Calculated properties

TaMoS4 (space group C2/m), sheet, 2 layers / PBE+D3(BJ) / work function 6.0 eV
Sc2VN3 (space group P-3m1), (10-10) surface, 5.3 Å film / r2SCAN+D3(BJ) / work function 2.9 eV